| Crystal | Case | Functional | Remark | Singlet–triplet electronic energy gap (E_S − E_T) [eV] |
|---|---|---|---|---|
| gaseous WCl2(NH2)⁻ | triplet, anion of: amidodichlorotungsten | ωB97M-V//ωB97X-D3(BJ) | the singlet is spin-contaminated, so the true gap is probably about twice this; a ground state's spin is unsure | 0.34 |
| gaseous Mo(allyl)(CO)⁻ | triplet, anion of: (allyl)(carbonyl)molybdenum | r2SCAN-D4//ωB97X-D3(BJ) | the singlet is spin-contaminated, so the true gap is probably about twice this; a ground state's spin is unsure | 0.08 |
| gaseous TaHCl3⁻ | triplet, anion of: trichlorohydridotantalum | ωB97M-V//ωB97X-D3(BJ) | the singlet is spin-contaminated, so the true gap is probably about twice this | 0.29 |
| gaseous TaMe2⁺ | triplet, cation of: dimethyltantalum | B2GP-PLYP-D3(BJ)//ωB97X-D3(BJ) | the singlet is spin-contaminated, so the true gap is probably about twice this | 0.14 |
| gaseous VO(OiPr) | name: isopropoxooxovanadium | ωB97M-V//ωB97X-D3(BJ) | the singlet is spin-contaminated, so the true gap is probably about twice this | 0.41 |
| gaseous In(NH3)⁻ | triplet, in loosely held pieces, anion of: ammineindium | ωB97M-V//ωB97X-D3(BJ) | the singlet is spin-contaminated, so the true gap is probably about twice this | 0.13 |
| gaseous HfMe⁻ | triplet, anion of: methylhafnium | ωB97M-V//ωB97X-D3(BJ) | the singlet is spin-contaminated, so the true gap is probably about twice this; more diffuse functions might bind the anion more; the ion is at best metastable | 0.20 |
| gaseous TiH2Cl⁻ | triplet, anion of: chlorodihydridotitanium | ωB97M-V//ωB97X-D3(BJ) | the singlet is spin-contaminated, so the true gap is probably about twice this | 0.32 |
| gaseous NHBr⁻ | triplet, in loosely held pieces, anion of: bromohydridonitrogen | B2GP-PLYP-D3(BJ)//ωB97X-D3(BJ) | - | 0.23 |
| gaseous MoHCl2⁺ | triplet, cation of: dichlorohydridomolybdenum | r2SCAN-D4//ωB97X-D3(BJ) | the singlet is spin-contaminated, so the true gap is probably about twice this | 0.26 |
| gaseous RhI2⁻ | triplet, anion of: rhodium diiodide | r2SCAN-D4//ωB97X-D3(BJ) | the singlet is spin-contaminated, so the true gap is probably about twice this | 0.50 |
| gaseous PtBr⁺ | triplet, cation of: platinum monobromide | B2GP-PLYP-D3(BJ)//ωB97X-D3(BJ) | the singlet is spin-contaminated, so the true gap is probably about twice this | 0.14 |
| gaseous TiCl3⁻ | triplet, anion of: titanium trichloride | r2SCAN-D4//ωB97X-D3(BJ) | the singlet is spin-contaminated, so the true gap is probably about twice this | 0.25 |
| gaseous Se(OMe)⁺ | triplet, cation of: methoxoselenium | ωB97M-V//ωB97X-D3(BJ) | the singlet is spin-contaminated, so the true gap is probably about twice this | 0.26 |
| gaseous CrCl3⁺ | triplet, cation of: chromium trichloride | B2GP-PLYP-D3(BJ)//ωB97X-D3(BJ) | the singlet is spin-contaminated, so the true gap is probably about twice this; spin-contaminated | 0.32 |
| gaseous PtOCl⁺ | triplet, cation of: chlorooxoplatinum | ωB97M-V//ωB97X-D3(BJ) | the singlet is spin-contaminated, so the true gap is probably about twice this | 0.30 |